Computed values

formula, symmetry, system, theory, result
β-WSi₂, -, "-3.6% biaxial strain parallel to (0001), zero out-of-plane strain", GGA-PBE, E_strain 64.61 meV atom⁻¹; mean in-plane stress σ∥ (positive = tensile) -22.82 GPa
CdZnSSe, P3m1, (112̄0) plane strained biaxially by +3%, MACE-MPA-0 (machine-learned potential), E_strain 12.30 meV atom⁻¹; mean in-plane stress σ∥ (positive = tensile) 2.581 GPa
TaNb₆C₇, R3̄m, uniaxial strain ε = +1% along [112̄0], PET-MAD-S 1.6 (machine-learned potential), "E_strain 0.725 meV atom⁻¹; σ (uniaxial, tension positive) 2.187 GPa"
TaNbMoSi6, P2, +2% uniaxial strain along [001], PET-MAD-S 1.6 (machine-learned potential), "E_strain 5.562 meV atom⁻¹; σ (uniaxial, tension positive) 6.307 GPa"
MoSeTe, -, "sheet, -0.75% in-plane biaxial strain", GGA-PBEsol, E_strain 1.872 meV atom⁻¹; average in-plane stress (tensile positive) -1.033 N/m
6H-SiC, P63mc, +1.5% biaxial strain in the (0001) plane, PET-OMAD-S+D3(BJ) (machine-learned potential), E_strain 8.141 meV atom⁻¹; mean in-plane stress σ∥ (positive = tensile) 8.298 GPa
ordered W₀.₅Mo₀.₅O₃, P2₁, uniaxial strain ε = +3% along [100], SevenNet-l3i5 (machine-learned potential), "E_strain 3.658 meV atom⁻¹; σ (uniaxial, tension positive) 2.511 GPa"
calomel (HgCl), -, (100) plane strained biaxially by +2%, SevenNet-0+D3(BJ) (machine-learned potential), E_strain 1.668 meV atom⁻¹; mean in-plane stress σ∥ (positive = tensile) 0.519 GPa
vacancy-ordered layered perovskite Cs₃Bi₂Br₉, -, uniaxial strain ε = +3% along [11̄00], PET-MAD-S 1.6 (machine-learned potential), "E_strain 1.416 meV atom⁻¹; σ (uniaxial, tension positive) 0.389 GPa"
MgAlSe2I, P2/m, +3.6% shear strain between [001] and [010], TPSS, E_strain 1.177 meV atom⁻¹; τ_shear 0.377 GPa
Fe3Pt2Ni5, C2/m, +4.5% biaxial strain in the (001) plane, EAM (force field), E_strain 10.00 meV atom⁻¹; mean in-plane stress σ∥ (positive = tensile) 0.262 GPa
rutile SnO₂, -, (001) plane strained biaxially by +2%, MACE-MPA-0 (machine-learned potential), E_strain 7.899 meV atom⁻¹; mean in-plane stress σ∥ (positive = tensile) 4.910 GPa